DFT results

Crystal; Symmetry; System; Functional; Remark; Result; measured
V3NP; I4/mcm; on the lattice of Cr3NP; hybrid DFT (HSE06); -; density of states within about 0.2 eV of the Fermi energy 0.519 states/eV per atom; -
CuCo2Sn2; Pmma; +1.6% biaxial strain in the (100) plane, other dimensions held; optB88-vdW; -; "density of states within about 0.2 eV of the Fermi energy 0.700 states/eV per atom; spin polarization near E_F -18.78 %; highest spin magnetic moment among all atomic sites 0.367 μB"; -
Heusler MnCo2Si; Fm-3m, #225; -; SCAN; -; "density of states within about 0.2 eV of the Fermi energy 0.279 states/eV per atom; ⟨v_F⟩ 5.604 10⁵ m/s; spin polarization near E_F 99.67 %; highest spin magnetic moment among all atomic sites 3.111 μB"; ordered moment = 3.6 μB (L21, for Mn)
PtGe2; Pnnm; -; LDA+SOC; -; density of states within about 0.2 eV of the Fermi energy 0.365 states/eV per atom; -
Nb2VSiGe5; C2; -; DFT (r2SCAN); -; "density of states within about 0.2 eV of the Fermi energy 0.428 states/eV per atom; Voigt–Reuss–Hill shear modulus 119.9 GPa; Young's modulus E in the Hill approximation 286.3 GPa; Poisson's ratio (Voigt–Reuss–Hill average) 0.194; longitudinal wave velocity of the polycrystalline aggregate 6.470 km s⁻¹; transverse sound velocity v_t of the polycrystalline aggregate 3.985 km s⁻¹"; -
RuNi2Pt2Pd; P4/mmm, #123; +1% isotropic strain within the (001) plane; DFT (PBEsol); -; "density of states within about 0.2 eV of the Fermi energy 1.544 states/eV per atom; spin polarization near E_F -39.13 %; highest spin magnetic moment among all atomic sites 0.560 μB; strain energy E_s 2.467 meV per atom; average in-plane stress (σ_xx + σ_yy)/2 (tensile > 0) 2.920 GPa"; -
MgLaNi2Sb2; P-3m1, #164; -; mBEEF; -; density of states within about 0.2 eV of the Fermi energy 0.497 states/eV per atom; -
AuRh7; Fm-3m, #225; -; hybrid DFT (HSE06); -; "density of states within about 0.2 eV of the Fermi energy 1.077 states/eV per atom; Voigt–Reuss–Hill shear modulus 122.4 GPa; Young's modulus E in the Hill approximation 318.4 GPa; elastic stiffness c11 400.8 GPa; elastic stiffness c12 199.3 GPa; elastic stiffness c44 139.3 GPa"; -
ordered Sn0.5Si0.5P; I-42d, #122; -; r2SCAN-L; -; density of states within about 0.2 eV of the Fermi energy 0.103 states/eV per atom; -
ordered Hf0.5Zr0.5Ni2Si2; Cmmm, #65; -; SCAN; -; density of states within about 0.2 eV of the Fermi energy 0.560 states/eV per atom; -
Zr3Rh2Pt; P4/mmm, #123; -; MS-PBEl; doubtful; density of states within about 0.2 eV of the Fermi energy 1.001 states/eV per atom; -
Ti4NbN4; I4/m, #87; -; DFT (PBEsol); -; "density of states within about 0.2 eV of the Fermi energy 0.488 states/eV per atom; Voigt–Reuss–Hill shear modulus 153.6 GPa; Young's modulus E in the Hill approximation 386.1 GPa; elastic stiffness c11 513.7 GPa; elastic stiffness c12 144.6 GPa; elastic stiffness c13 150.2 GPa"; -
CoAg2CuIn2; P3m1; -; DFT (r2SCAN); -; "density of states within about 0.2 eV of the Fermi energy 0.285 states/eV per atom; spin polarization near E_F -19.74 %; highest spin magnetic moment among all atomic sites 1.859 μB"; -
V5CoPb2; P-4m2, #115; -; DFT (r2SCAN); doubtful: the average over energy may be far from the value at the Fermi level itself, and can even change the other way; density of states within about 0.2 eV of the Fermi energy 0.857 states/eV per atom; -
MoCoCu2; P4/mmm, #123; same cell size and shape as MoCoNi2; DFT (PBEsol); -; "density of states within about 0.2 eV of the Fermi energy 1.577 states/eV per atom; ⟨v_F⟩ 2.203 10⁵ m/s; highest spin magnetic moment among all atomic sites 0.000 μB"; -
Co3AgAl4; P4/mmm; -; DFT-LDA; -; density of states within about 0.2 eV of the Fermi energy 0.500 states/eV per atom; -
Sc2FeZn4Ge2; I4/mmm; -; PBEsol+SOC; -; "density of states within about 0.2 eV of the Fermi energy 0.454 states/eV per atom; highest spin magnetic moment among all atomic sites 2.204 μB; magnitude of the largest atomic orbital magnetic moment 0.069 μB"; -
NbSiSe; P4/nmm, #129; -; DFT-LDA; -; density of states within about 0.2 eV of the Fermi energy 0.446 states/eV per atom; -
Rh; Fm-3m; -; DFT-LDA; -; "density of states within about 0.2 eV of the Fermi energy 1.313 states/eV per atom; ⟨v_F⟩ 6.066 10⁵ m/s"; -
MoPt3; R-3m, #166; -; HSEsol; -; "density of states within about 0.2 eV of the Fermi energy 0.575 states/eV per atom; ⟨v_F⟩ 7.131 10⁵ m/s"; -
Mn6O; P-31m, #162; ε_[11-20] = -1.5%, uniaxial; DFT (r2SCAN); -; "density of states within about 0.2 eV of the Fermi energy 1.042 states/eV per atom; strain energy E_s 2.090 meV per atom; axial stress under uniaxial loading (tensile positive) -4.381 GPa"; -
LuCr2Ga2; I4/mmm, #139; -; MS1; -; "density of states within about 0.2 eV of the Fermi energy 0.525 states/eV per atom; highest spin magnetic moment among all atomic sites 3.015 μB"; -
ZrNbO4; I-4m2; -; DFT (PBEsol); -; density of states within about 0.2 eV of the Fermi energy 0.762 states/eV per atom; -
YGaSnSi; P4/mmm, #123; +2% isotropic strain within the (110) plane; r2SCAN+D3(BJ)-ATM; -; "density of states within about 0.2 eV of the Fermi energy 0.379 states/eV per atom; strain energy E_s 7.349 meV per atom; average in-plane stress (σ_xx + σ_yy)/2 (tensile > 0) 2.723 GPa"; -
ZrPt3; I4/mmm, #139; same cell size and shape as ZrAl3; OFR2; -; "density of states within about 0.2 eV of the Fermi energy 0.465 states/eV per atom; ⟨v_F⟩ 4.769 10⁵ m/s"; -
HfTa3C4; C2/m, #12; -; rev-vdW-DF2; -; density of states within about 0.2 eV of the Fermi energy 0.289 states/eV per atom; -
Nb2VS4Te2; P3m1, #156; -; optPBE-vdW; -; "density of states within about 0.2 eV of the Fermi energy 0.906 states/eV per atom; spin polarization near E_F -0.96 %; highest spin magnetic moment among all atomic sites 0.835 μB"; -
MnBiO3; Pm-3m, #221; -; SCAN; -; "density of states within about 0.2 eV of the Fermi energy 0.191 states/eV per atom; spin polarization near E_F 23.24 %; highest spin magnetic moment among all atomic sites 3.577 μB"; MnBiO3 (monoclinic perovskite, C2): ordered moment = 3.2 μB (for Mn, 20 K, neutron powder diffraction)
BAl3AsSb3; P3m1, #156; -; SCAN+rVV10; -; density of states within about 0.2 eV of the Fermi energy 0.080 states/eV per atom; -
Co2Pt4AuCu; P4mm, #99; -1.5% isotropic strain within the (110) plane; DFT (r2SCAN); -; "density of states within about 0.2 eV of the Fermi energy 0.714 states/eV per atom; spin polarization near E_F -51.71 %; highest spin magnetic moment among all atomic sites 2.243 μB; strain energy E_s 4.039 meV per atom; average in-plane stress (σ_xx + σ_yy)/2 (tensile > 0) -3.236 GPa"; -
Ag2S3; R-3m, #166; at a pressure of 2.5 GPa; HSE06+D3(BJ); -; density of states within about 0.2 eV of the Fermi energy 0.273 states/eV per atom; -
Cu5Al4; I4/mmm; -; hybrid DFT (HSE06); -; density of states within about 0.2 eV of the Fermi energy 0.220 states/eV per atom; -